Simulation summary

Compound & Space group & Case & Method & Remark & Surface energy [J/m2] \\
\hline
orthorhombic ordered Sc$_{0.2}$In$_{0.6}$Al$_{0.2}$N & Imm2 & (100) slab, t$_{film}$ = 5.1 Å & MACE-MPA-0 (machine-learned potential) & doubtful: the cell's symmetry or starting geometry may have kept it from a lower structure & 1.44 \\
monoclinic BInNP & Cm & (010) slab, t$_{film}$ = 4.5 Å & PET-MAD-S 1.6 (machine-learned potential) & doubtful: the cells may differ in a second way, such as a distortion that only some of them made, so their differences needn't come from the stated change & 0.31 \\
monoclinic CS$_{5}$Y$_{5}$ & C2/m & (100) slab, t$_{film}$ = 11.5 Å & DFT-r2SCAN & - & 1.38 \\
tetragonal AuBaGa$_{2}$Zn & I$\bar{4}$m2 & (100) slab, t$_{film}$ = 4.6 Å & PET-OMat-S (machine-learned potential) & - & 0.57 \\
BaNiSi & Cmce & (001) surface, 7.5 Å film & MACE-MPA-0 (machine-learned potential) & - & 0.98 \\
tetragonal AuNbZr$_{2}$ & P4/mmm & (110) slab, t$_{film}$ = 7.3 Å & SCAN+rVV10 & doubtful: it includes the strain energy of another functional's geometry & 2.00 \\
monoclinic BaCs$_{2}$I$_{4}$ & C2/m & (010) slab, t$_{film}$ = 7.6 Å & DFT-r2SCAN & - & 0.23 \\
tetragonal Ag$_{3}$BaY$_{2}$ & P4/mmm & (110) slab, t$_{film}$ = 7.9 Å & DFT (LDA) & doubtful: it includes the strain energy of another functional's geometry & 1.07 \\
hexagonal BP$_{2}$Ru$_{3}$Sc$_{3}$ & P$\bar{6}$2m & (10$\bar{1}$0) slab, t$_{film}$ = 11.3 Å & SevenNet-0 (machine-learned potential) & - & 1.64 \\
orthorhombic AlCu$_{2}$Se$_{2}$Te & Cmc2$_{1}$ & (100) slab, t$_{film}$ = 11.8 Å & DFT-PBEsol & - & 0.36 \\
perovskite CrInO$_{3}$ & - & (001) slab, t$_{film}$ = 7.7 Å & DFT-r2SCAN & not the ground state & 1.73 \\
monoclinic ordered Ga$_{0.2}$Al$_{0.8}$P$_{0.4}$Sb$_{0.6}$ & Cm & (010) slab, t$_{film}$ = 4.2 Å & rev-vdW-DF2 & doubtful: it includes the strain energy of another functional's geometry & 0.63 \\
monoclinic ordered In$_{0.5}$Ga$_{0.5}$S$_{0.5}$Se$_{0.5}$ & P2/m & (100) slab, t$_{film}$ = 18.9 Å & DFT-HSE06 & doubtful: it includes the strain energy of another functional's geometry & 0.41 \\
cubic Br$_{6}$Cs$_{2}$Tc & Fm$\bar{3}$m & (110) slab, t$_{film}$ = 7.4 Å & DFT-PBEsol & - & 0.11 \\
tetragonal Cu$_{2}$FePt & P4mm & (110) slab, t$_{film}$ = 3.8 Å & DFT (LDA) & doubtful: it includes the strain energy of another functional's geometry & 2.60 \\
orthorhombic CaGeMg & Pnma & (100) slab, t$_{film}$ = 11.1 Å & DFT-PBEsol & - & 0.91 \\